vdW-DF-cx predicts that the (10-10) surface of MgZnSe2 in P63mc (10.6 Å film) has an electron affinity of 4.57 eV.
HSE06 hybrid DFT gives an O dopant on a N site (next to 2 B) in a sheet of AlBN2 (substitution level 1/16) an electron affinity of 2.07 eV.
rev-vdW-DF2 gives an atomically thin sheet of ordered GeS0.5Se0.5 in Pmc2_1, No. 26 (1-layer) an electron affinity of 3.48 eV.
RPBE predicts that GeSiCSn (11-20) in P3m1, No. 156 (film thickness 3.7 Å) has an electron affinity of 3.90 eV.
DFT (PBEsol) predicts that Sc2O3 (0001) in R-3c, No. 167 (film thickness 9.4 Å) has an electron affinity of 3.93 eV.
PBE+D3(BJ) predicts that wurtzite-derived ZnSiN2 (100) (film thickness 13.2 Å) has an electron affinity of 3.22 eV.
DFT (PBE) predicts that GaAlO3 (11-20) in R-3, No. 148 (film thickness 4.9 Å) has an electron affinity of 4.78 eV.
r2SCAN+rVV10 gives an atomically thin sheet of GeBi2Te4 in R-3m, No. 166 (layer count 2) an electron affinity of 4.22 eV.
r2SCAN+rVV10 predicts that an atomically thin sheet of GeSb2SeTe3 in R3m, No. 160 (layer count 2) (remark: doubtful: the k-points may have missed a band edge, or a crossing of bands) has an electron affinity of 4.25 eV.
DFT (PBEsol) predicts that Li2PdO2 (010) in Immm, No. 71 (film thickness 3.8 Å) has an electron affinity of 2.65 eV.
PBEsol+D3(BJ) predicts that hexagonal-diamond Ge (11-20) in P6_3/mmc, No. 194 (H-passivated thin film, t = 10.0 Å) has an electron affinity of 3.14 eV.
optB88-vdW predicts that ordered PbTe0.5S0.5 (11-20) in R-3m, No. 166 (film thickness 4.4 Å) has an electron affinity of 3.37 eV.